First-principles data

PET-MAD-S 1.6 (machine-learned potential) gives orthorhombic ordered In₀.₇₅Ga₀.₂₅P (#25) (+1.5% isotropic strain within the (001) plane) a total energy per atom referenced to zero strain of 3.072 meV per atom and a mean in-plane normal stress in the tension-positive convention of 1.335 GPa.

SevenNet-0 (machine-learned potential) gives Nb3VO8 (P2/m) (-4.5% biaxial strain in the (001) plane) a total energy per atom referenced to zero strain of 22.04 meV per atom and a mean in-plane normal stress in the tension-positive convention of -6.429 GPa.

PET-OMat-S (machine-learned potential) gives rhombohedral GaIn₃As₂Sb₂ (#160) (-0.5% uniaxial strain parallel to [11-20]) a total energy per atom referenced to zero strain of 0.165 meV per atom and a σ_uniaxial (tensile > 0) of -0.315 GPa.

EAM (force field) gives monoclinic W₄Ti (#12) (-0.75% uniaxial strain parallel to [010]) a total energy per atom referenced to zero strain of 0.984 meV per atom and a σ_uniaxial (tensile > 0) of -2.571 GPa.

Stillinger-Weber (force field) predicts that Cd3SSeTe (P3m1) (-2% biaxial strain in the (11-20) plane) has a total energy per atom referenced to zero strain of 7.270 meV per atom and a mean in-plane normal stress in the tension-positive convention of -2.088 GPa.

PET-MAD-S 1.6 (machine-learned potential) predicts that a 2D slab of germanium monotelluride (strained +1% along both in-plane axes) has a total energy per atom referenced to zero strain of 1.256 meV per atom and a mean in-plane 2D stress (positive = tensile) of 0.406 N/m.

PET-OMAD-S (machine-learned potential) gives trigonal ZnMg₂O₃ (#164) (+2% uniaxial strain parallel to [0001]) a total energy per atom referenced to zero strain of 3.536 meV per atom and a σ_uniaxial (tensile > 0) of 5.945 GPa.

GFN1-xTB (tight binding) predicts that IrCo3Si4 (R3) (+2% uniaxial strain along [0001]) has a total energy per atom referenced to zero strain of 2.299 meV per atom and a σ_uniaxial (tensile > 0) of 2.899 GPa.

GGA-PBEsol gives monoclinic Hg₂Zn₂Se₃Te (#6) (-1.2% uniaxial strain parallel to [100]) a total energy per atom referenced to zero strain of 0.918 meV per atom and a σ_uniaxial (tensile > 0) of -0.911 GPa.

r²SCAN predicts that orthorhombic Ti₃CaBa₂O₉ (#65) (strained +2.4% in shear between [001] and [100]) has a total energy per atom referenced to zero strain of 2.696 meV per atom and a shearing stress of 2.926 GPa.

PET-MAD-S 1.6 (machine-learned potential) predicts that orthorhombic MoW₂ (#69) (+0.75% uniaxial strain parallel to [010]) has a total energy per atom referenced to zero strain of 0.834 meV per atom and a σ_uniaxial (tensile > 0) of 2.232 GPa.

GGA-PBEsol gives tetragonal ordered Ge₀.₁Si₀.₉ (#82) (-2.4% biaxial strain in (001), no Poisson relaxation) a total energy per atom referenced to zero strain of 16.43 meV per atom and a mean in-plane normal stress in the tension-positive convention of -5.701 GPa.

MACE-MPA-0 (machine-learned potential) predicts that Ti2VMn2Zn3 (Amm2) (+3% biaxial strain in the (001) plane) has a total energy per atom referenced to zero strain of 6.014 meV per atom and a mean in-plane normal stress in the tension-positive convention of 2.315 GPa.

PET-OMat-S (machine-learned potential) predicts that trigonal Al₃Ga₃As₅Sb (#156) (-1% isotropic strain within the (0001) plane) has a total energy per atom referenced to zero strain of 2.121 meV per atom and a mean in-plane normal stress in the tension-positive convention of -1.409 GPa.

EAM (force field) predicts that trigonal Al₃CuCo (#156) (+2% isotropic strain within the (11-20) plane) has a total energy per atom referenced to zero strain of 1.837 meV per atom and a mean in-plane normal stress in the tension-positive convention of 0.761 GPa.

GGA-PBEsol predicts that orthorhombic ordered CoP₀.₅As₀.₅ (#26) (-3.6% biaxial strain in (001), no Poisson relaxation) (remark: doubtful) has a total energy per atom referenced to zero strain of 47.34 meV per atom.